DFT results

GGA-PBEsol predicts that Sc2ZrGa2 [P4/mbm] has a density of states N(E) averaged over approximately EF ± 0.4 eV of 1.087 states/eV per atom.
HSE06 hybrid DFT predicts that a neutral B-on-Al antisite in Nb4AlB [P4/mcc] (24-atom cell) has a density of states N(E) averaged over approximately EF ± 0.4 eV of 0.452 states/eV per atom.
r2SCAN+SOC predicts that tetragonal W-Ru-Ni compound W2RuNi [P4/mmm] has a density of states N(E) averaged over approximately EF ± 0.4 eV of 0.559 states/eV per atom.
r2SCAN meta-GGA predicts that neutral gallium on the bismuth site in tetragonal Ca-Ga-Bi compound Ca2GaBi4 [I4/mmm] (28-atom cell) has a density of states N(E) averaged over approximately EF ± 0.4 eV of 0.422 states/eV per atom.
HSE06 hybrid DFT predicts that a neutral vacancy on the copper sublattice (site 2 of 3) in monoclinic Pt-Cu compound PtCu3 [C2/m] (32-atom cell) has a density of states N(E) averaged over approximately EF ± 0.4 eV of 0.201 states/eV per atom.
HSE06 hybrid DFT predicts that rhombohedral cobalt iridium germanide (Co7IrGe8) [R3] has a density of states N(E) averaged over approximately EF ± 0.4 eV of 0.287 states/eV per atom.
AM05 gives ruthenium-site cobalt (14-fold site) in tetragonal Nb-Ru-Rh-Al compound NbRu2RhAl2 [P4mm] (1 in 8) a density of states N(E) averaged over approximately EF ± 0.4 eV of 0.561 states/eV per atom.
GGA-PBEsol predicts that neutral silver on the gold site in tetragonal Au-Ag compound AuAg2 [I4/mmm] (27-atom cell) has a density of states N(E) averaged over approximately EF ± 0.4 eV of 0.270 states/eV per atom.